RbKCdO2 (I4mm) by revTPSS -> me* 0.70 m_e
K2Mg3PbP4 (C222) by r2SCAN meta-GGA -> atomic volume 26.3 A^3/atom
Cs2KRbCa4Sb4 (I4mm), -1.5% uniaxial strain along [100], other dimensions held by DFT (PBEsol) -> min. optical phonon freq. at Γ (imag. as negative) 37.18 1/cm, average high-frequency dielectric constant 6.342, mean long-wavelength refractive index 2.518
WTiSi3C5 (P3m1) by SevenNet-l3i5 (machine-learned potential) -> min. optical phonon freq. at Γ (imag. as negative) 55.44 1/cm
Sr2Sc2O5 (C2/m) by r2SCAN+D3(BJ)-ATM -> atomic volume 13.9 A^3/atom
MgAgInAl (Cm) by MACE-MPA-0 (machine-learned potential) (remark: without LO-TO splitting) -> highest optical phonon frequency at Γ 226 1/cm
rhombohedral KNbO3 (R3m), -1% biaxial strain in the (0001) plane by DFT-LDA -> average high-frequency dielectric constant 5.423, mean long-wavelength refractive index 2.329, optical birefringence (extraordinary minus ordinary) -0.084 [measured: unstrained KNbO3 (Amm2): electronic permittivity = 4.69, refractive index = 2.2912 (single crystal, at 600 nm); unstrained KNbO3 (orthorhombic, Amm2): size of the birefringence = 0.1789 (single crystal, at 532 nm)]
Na4AgI5 (Immm) by mTASK -> computed min. direct gap 4.371 eV